trigonal Zr2Rh3Cd (P-3m1, #164); r²SCAN; plasma frequency: 4.16 eV; rms Fermi velocity: 3.87 ×10⁵ m/s; resistivity times mean free path: 12.1 ×10⁻¹⁶ Ω m²; lowest plasma frequency: 3.69 eV; highest plasma frequency: 4.38 eV; resistivity times mean free path along best axis: 11.2 ×10⁻¹⁶ Ω m²